DFT results

Compound & Space group & Method & Remark & Result \\
\hline
tetragonal NdNi2As2 & I4/mmm & DFT (r2SCAN) & 4f levels left out & theoretical bandgap 0.0 eV \\
ScNiGe$_{2}$ & Immm & DFT (r2SCAN) & - & shortest Ni–Ge bond length 2.30 angstrom; shortest Sc–Ge bond length 2.79 angstrom \\
NpHICl & R3m & r2SCAN+rVV10 shifted to the HSE06 gap & - & n$_{o}$(589 nm) 2.21; refractive index n$_{c}$ at 589 nm 2.12 \\
Ni$_{3}$Zn$_{2}$Ga$_{2}$ & R$\bar{3}$m & DFT (r2SCAN) & - & reflectivity at 450 nm 37 %; reflectivity at 550 nm 57 %; reflectivity at 633 nm 66 %; reflectivity at 650 nm 68 % \\
Ba$_{8}$AuZn$_{2}$ & C2/m & DFT (r2SCAN) & - & formation energy per atom -0.2 eV atom⁻¹ \\
Hf$_{2}$TcRu & Fm$\bar{3}$m & DFT (r2SCAN) & - & free-carrier plasma energy without interband screening 6.24 eV; position of the lowest plasmon resonance 11.97 eV; percentage of solar radiation absorbed by an opaque slab 46 %; visible light transmission (VLT) through a 10 nm film 19 %; mean ε2 over 800–2500 nm (interband only, no Drude term) 8.4 \\
Sr4AmTi5O15 & C2/m & r2SCAN+U & - & J$_{s}$ 0.27 T; spin polarization at E$_{F}$ 71 % \\
Y$_{2}$TiPd$_{3}$Ga$_{4}$ & P$\bar{4}$m2 & DFT (r2SCAN) & - & V$_{zz}$(Y) 4.38 ×10²¹ V/m²; asymmetry parameter of the electric field gradient at Y 0.92; V$_{zz}$(Ti) -0.31 ×10²¹ V/m²; asymmetry parameter of the electric field gradient at Ti 0.00; Ti quadrupolar coupling magnitude 1.84 MHz; highest Ti NQR frequency 0.394 MHz \\
C$_{9}$H$_{6}$N$_{3}$O$_{7}$Tb & P$\bar{1}$ & r2SCAN+rVV10 & - & modulus of rigidity 14.9 GPa; elastic modulus 38.5 GPa; Poisson's ratio ν 0.30; mass per unit volume 2.70 g/cm³; bulk modulus −V(∂P/∂V) 24.2 GPa; A$_{U}$ 3.9 \\
Sr$_{4}$Pt$_{3}$Bi$_{8}$ & P$\bar{4}$m2 & r2SCAN+rVV10 & - & L* (CIELAB colour) 79; CIELAB a* (+ red, − green) 4; CIELAB yellow-blue coordinate b* 18; C* 18 \\
KPrSeS & R3m & r2SCAN+rVV10 & - & electron effective mass 0.55 m_e \\
Fe(CO3)(O2) & P1 & r2SCAN+U+rVV10 & - & antiferromagnetic transition temperature 295 K; mean-field estimate of the ordering temperature 567 K; Curie–Weiss temperature -547 K; width of the magnon spectrum 75 meV; max. magnon speed 45 km s⁻¹; minimum spin-wave velocity 9.6 km s⁻¹ \\
Y$_{3}$MgAgAu$_{2}$Cd$_{2}$ & Amm2 & DFT (r2SCAN) & - & Im ε$_{inter}$ at ħω = 0.5 eV 62; Im ε$_{inter}$ at ħω = 0.75 eV 44; Im ε$_{inter}$ at ħω = 1 eV 30; Im ε$_{inter}$ at ħω = 1.25 eV 21; Im ε$_{inter}$ at ħω = 1.5 eV 18; Im ε$_{inter}$ at ħω = 2 eV 19 \\
Mg$_{2}$CuZn$_{3}$ & R$\bar{3}$m & DFT (r2SCAN) & - & mean atomic volume 15 Å³/atom \\
SrCaIr$_{2}$ & Amm2 & DFT (r2SCAN) & - & number of electrons in occupied 5d states per Ir atom 8.3; iridium 5d band centre (filled states only, Fermi level at zero) -2.59 eV \\
Hf$_{6}$NiBi$_{2}$ & P$\bar{6}$2m & DFT (r2SCAN) & metallic, and in good metals electrons carry most of the heat & K/μ 1.83; P-wave velocity V$_{P}$ 3.95 km s⁻¹; speed of sound (transverse waves) 2.22 km s⁻¹; average acoustic velocity 2.47 km s⁻¹; Debye temperature 265 K; amorphous limit of the lattice thermal conductivity 0.61 W/(m·K) \\
C$_{4}$H$_{7}$N$_{2}$O$_{3}$PZn & P2$_{1}$2$_{1}$2$_{1}$ & r2SCAN+rVV10 & - & hole effective mass along the a axis 2.3 m_e \\
Cs$_{2}$SrSnBr$_{6}$ & P4/mmm & r2SCAN+rVV10 & - & in-plane electron effective mass m*$_{ab}$ 0.19 m_e; c-axis electron effective mass 25 m_e \\
Lu$_{2}$Ti$_{2}$O$_{5}$Se$_{2}$ & I4/mmm & DFT (r2SCAN) & - & mean atomic volume 15 Å³/atom \\
Rb$_{2}$AgTaS$_{4}$ & Fddd & r2SCAN+rVV10 shifted to the HSE06 gap & - & direct absorption edge (α = 1 μm⁻¹) 3.56 eV; theoretical optical absorption onset relative to E$_{g}$ 0.06 eV; direct absorption edge (α = 10 μm⁻¹) 3.77 eV; direct optical absorption coefficient α at λ = 589 nm 0.00 per μm; η$_{max}$ of an ideal 0.5 μm thick solar cell (direct transitions only) 1.1 % \\
Ti$_{5}$BSb$_{3}$ & P6$_{3}$/mcm & DFT (r2SCAN) & - & mean atomic volume 17 Å³/atom \\
Sr2NiZn4Ga3 & P-4m2 & DFT (r2SCAN) & - & Bader partial charge averaged over Sr sites 1.37 e; Bader partial charge averaged over Ni sites -0.42 e; Bader partial charge averaged over Zn sites -0.24 e; Bader partial charge averaged over Ga sites -0.45 e \\
V$_{2}$Mo$_{3}$ & R$\bar{3}$m & DFT (r2SCAN) & - & free-carrier plasma energy without interband screening 6.31 eV; minimum unscreened ħω_p over polarizations 5.97 eV; position of the lowest plasmon resonance 11.13 eV; plasmonic FOM (−Re ε/Im ε) at 633 nm 0.06; percentage of solar radiation absorbed by an opaque slab 34 %; visible light transmission (VLT) through a 10 nm film 14 % \\
K$_{4}$SnSb$_{2}$F$_{14}$ & P$\bar{1}$ & r2SCAN shifted to the HSE06 gap & - & static index of refraction (electronic only) 1.52; high-frequency dielectric constant ε$_{∞}$ 2.31; n at 589 nm 1.54; long-wavelength birefringence 0.043; Δn at 589 nm 0.046; Abbe's number 51 \\
FrNbS$_{3}$ & Pnma & r2SCAN+rVV10 & - & formation energy per atom -1.3 eV atom⁻¹ \\
Rb$_{2}$Ag$_{2}$PaSe$_{4}$ & C2/m & r2SCAN+rVV10 & - & abs(m$_{spin}$) on Pa (SOC) 0.91 Bohr magnetons \\
Cs$_{4}$RbAt$_{5}$ & Immm & r2SCAN+rVV10 & - & theoretical bandgap 3.6 eV \\
Tl4TmY3S8 & R-3m & r2SCAN+rVV10 & - & electron effective mass 0.90 m_e \\
NiCr7O12 & R3c & r2SCAN+U & - & plasma frequency 0.46 eV; root-mean-square Fermi velocity 0.53 ×10⁵ m/s; figure of merit ρ$_{0λ}$ 135 ×10⁻¹⁶ Ω m²; minimum plasma frequency 0.44 eV; ħω_p (max) 0.50 eV; figure of merit ρλ along the optimal transport axis 116 ×10⁻¹⁶ Ω m² \\
Bi4Si3O12 & I-43d & DFT (r2SCAN) & - & energy separation ΔE to the next valence band 0.00 eV \\
Eu$_{2}$Sc$_{2}$Ge$_{2}$O & I4/mmm & DFT (r2SCAN) & - & ρ × λ (worst axis) 138 ×10⁻¹⁶ Ω m²; spin polarization of the current -17 % \\
Gd(OH)$_{2}$I & P2$_{1}$/m & hybrid DFT (HSE06) & - & theoretical lowest direct bandgap 3.75 eV; theoretical SOC-corrected band gap 3.37 eV \\